Experiment gives LaAlO3 (Pm-3m) a = 3.78 Å (perovskite). Experiment gives LaAlO3 (rhombohedral perovskite, R-3c) a density of 6.51 g/cm³. When cubic LaAlO3 [Pm-3m] is calculated with DFT (r2SCAN), the lattice constant a is 3.784 Å, the density is 6.556 g/cm³, the mean distance to the nearest neighbour is 2.049 Å, the shortest distance from O to its first shell of neighbours is 1.892 Å and the longest distance from O to its first shell of neighbours is 1.892 Å.
When Mn1 Mo2 Ti1 [F-43m] is calculated with vdW-DF3-opt1, the computed band gap is 0.00 eV.
When dihafnium silicide (Hf2Si) [I4/mcm] is calculated with hybrid DFT (HSE06), the volume is 18.7 Å³/atom.
We ran DFT (r2SCAN) on LiAlSe2 [I-42d] and found that its mean electron effective mass is 0.40 m_e.
We ran HSE06+D3 on C12H12Se4 [C2/m] (at 4.5 GPa) and found that its computed band gap is 1.98 eV.
We ran DFT (PBEsol) on Ag2 S4 Si1 Zn1 [Pc] (at 6 GPa) and found that its hole mass (harmonic mean over directions) is 0.701 m_e.
When Al5 As1 Ga1 N5 [P1] is calculated with PET-OMAD-S+D3(BJ) (machine-learned potential) (remark: without LO-TO splitting), the highest zone-center phonon frequency is 694 cm-1.
We ran DFT (PBEsol) on Cd4 Cu2 O1 S5 [C2/m] (at 5 GPa) and found that its longest distance from S to its first shell of neighbours is 2.256 Å and its change in volume is -5.672 %.
We ran optB86b-vdW on Au2 Nb1 [P6/mmm] and found that its formation energy is -0.17 eV/atom.
We ran DFT-LDA on IrRuZnGa [F-43m] (+2% biaxial strain in the (110) plane, other dimensions held) and found that its density of states within about 0.2 eV of the Fermi level is 0.991 states/eV per atom and its mean Fermi velocity is 4.158 10⁵ m/s.
We ran r²SCAN+rVV10 on gamma-germanium monotelluride (at 2 GPa) and found that its longest distance from Ge to its first shell of neighbours is 2.937 Å and its change in volume is -5.742 %.
When titanium monophosphide (TiP) [Fm-3m] (on the lattice of ScP) is calculated with DFT (PBEsol), the density of states within about 0.2 eV of the Fermi level is 0.849 states/eV per atom, the mean Fermi velocity is 4.213 10⁵ m/s, the shear modulus (Hill average) is 53.95 GPa, the Young's modulus (Hill average) is 125.4 GPa, the elastic constant C11 is 145.1 GPa and the elastic constant C12 is 20.29 GPa.